DFT results

At the DFT-PBEsol level, the point defect N<sub>O</sub> (3-fold site) in PdAgO<sub>3</sub> (Cmmm, no. 65) (1 in 18) shows a DOS near E<sub>F</sub> (about ±0.4 eV) of 0.365 states/eV per atom. According to DFT (LDA), MgCo<sub>6</sub>GaC<sub>2</sub> (Fm-3m, no. 225) has a DOS near E<sub>F</sub> (about ±0.4 eV) of 0.954 states/eV per atom and a largest local spin magnetic moment μ<sub>spin</sub> of 0.001 μB. At the rev-vdW-DF2 level, the point defect B<sub>C</sub> (site 2 of 4) in Ta<sub>5</sub>Nb<sub>2</sub>C<sub>7</sub> (R-3m, no. 166) (14.3% B) shows a DOS near E<sub>F</sub> (about ±0.4 eV) of 0.332 states/eV per atom. At the DFT-HSE06 level, a neutral Ga interstitial in LaFe2Ga9 (P6/mmm) (24-atom cell) shows a DOS near E<sub>F</sub> (about ±0.4 eV) of 0.184 states/eV per atom. At the DFT-r2SCAN level, the point defect V<sub>Ba</sub> (q = 0) (9-fold site) in Ba<sub>2</sub>As (Pnma, no. 62) (24-atom cell) shows a DOS near E<sub>F</sub> (about ±0.4 eV) of 0.750 states/eV per atom. According to r²SCAN+SOC, Ta<sub>3</sub>W<sub>4</sub>Cr (P4/mmm, no. 123) has a DOS near E<sub>F</sub> (about ±0.4 eV) of 0.561 states/eV per atom. At the DFT-PBEsol level, Ni<sub>5</sub>Cu<sub>3</sub>In<sub>4</sub> (P3m1, no. 156) shows a DOS near E<sub>F</sub> (about ±0.4 eV) of 0.556 states/eV per atom. According to DFT-HSE06, the point defect Si<sub>Au</sub> in Au (gold) (1 in 27) has a DOS near E<sub>F</sub> (about ±0.4 eV) of 0.271 states/eV per atom. According to DFT-PBEsol, GdRuO<sub>4</sub> (P2<sub>1</sub>/c, no. 14) (remark: not the ground state) has a DOS near E<sub>F</sub> (about ±0.4 eV) of 0.603 states/eV per atom, a spin polarization P close to the Fermi level of 0.93 % and a largest local spin magnetic moment μ<sub>spin</sub> of 6.828 μB. According to HSEsol, the point defect Ir<sub>Sc</sub> (q = 0) in Sc<sub>2</sub>ZrIr<sub>9</sub> (P4/mmm, no. 123) (24-atom cell) has a DOS near E<sub>F</sub> (about ±0.4 eV) of 0.520 states/eV per atom. At the DFT-HSE06 level, the point defect V<sub>Te</sub> (q = 0) (site 2 of 4) in TaMo<sub>3</sub>S<sub>4</sub>Te<sub>4</sub> (Pm, no. 6) (24-atom cell) shows a DOS near E<sub>F</sub> (about ±0.4 eV) of 0.077 states/eV per atom. According to DFT-HSE06, the point defect V<sub>Hf</sub> (q = 0) in HfPtAl (P-62c, no. 190) (36-atom cell) has a DOS near E<sub>F</sub> (about ±0.4 eV) of 0.350 states/eV per atom. At the DFT-PBEsol level, IrRh<sub>4</sub> (R-3m, no. 166) shows a DOS near E<sub>F</sub> (about ±0.4 eV) of 1.246 states/eV per atom. At the r²SCAN+SOC level, a neutral N interstitial in SrCu3 (C2/m) (36-atom cell) shows a DOS near E<sub>F</sub> (about ±0.4 eV) of 0.409 states/eV per atom. According to mTASK, Y<sub>2</sub>CoIn<sub>8</sub> (Cmmm, no. 65) has a DOS near E<sub>F</sub> (about ±0.4 eV) of 0.358 states/eV per atom. At the BEEF-vdW level, Mg<sub>3</sub>HfPd<sub>4</sub> (P4/mmm, no. 123) shows a DOS near E<sub>F</sub> (about ±0.4 eV) of 0.519 states/eV per atom. At the DFT-r2SCAN level, the point defect P<sub>As</sub> (q = 0) in Zr<sub>2</sub>NiAsP (P6<sub>3</sub>/mmc, no. 194) (30-atom cell) shows a DOS near E<sub>F</sub> (about ±0.4 eV) of 0.261 states/eV per atom. According to DFT-HSE06, Ba2Mg3Si4 (C2/m) has a DOS near E<sub>F</sub> (about ±0.4 eV) of 0.213 states/eV per atom. According to DFT-r2SCAN, Ca substituting for Zr (12-fold site) in Zr5Te4 (I4/m) (1 in 15) has a DOS near E<sub>F</sub> (about ±0.4 eV) of 0.666 states/eV per atom. According to MS1, Sr<sub>3</sub>LaIn<sub>4</sub> (P4/mmm, no. 123) has a DOS near E<sub>F</sub> (about ±0.4 eV) of 0.573 states/eV per atom. According to DFT-PBEsol, the point defect Ga<sub>Co</sub> (site 1 of 2) in RuCo<sub>2</sub>CuAl<sub>4</sub> (P4/mmm, no. 123) (1 in 8) has a DOS near E<sub>F</sub> (about ±0.4 eV) of 0.388 states/eV per atom. At the BEEF-vdW level, the point defect Te<sub>P</sub> (9-fold site) in Pd<sub>2</sub>P (Cmc2<sub>1</sub>, no. 36) (8.33% Te) shows a DOS near E<sub>F</sub> (about ±0.4 eV) of 0.347 states/eV per atom. According to HSE06+D3(BJ), Ti2Sn3Se10 (P-1) has a DOS near E<sub>F</sub> (about ±0.4 eV) of 0.219 states/eV per atom. According to DFT-PBEsol, the point defect Ru<sub>Si</sub> in AlB2-type yttrium disilicide (1 in 16) has a DOS near E<sub>F</sub> (about ±0.4 eV) of 0.410 states/eV per atom.